Calculated properties

r2SCAN meta-GGA predicts that HgBeSe2 [P-4m2] has an enthalpy of formation of -0.52 eV atom⁻¹.

r2SCAN meta-GGA predicts that LiPtBi2 [P-3m1] has an enthalpy of formation of -0.42 eV atom⁻¹.

r2SCAN meta-GGA gives ZnPd6Ba2As [C2/m, monoclinic] an enthalpy of formation of -0.62 eV atom⁻¹.

r2SCAN+rVV10 gives AuLa4Te3 [Cmmm, orthorhombic] an enthalpy of formation of -1.58 eV atom⁻¹.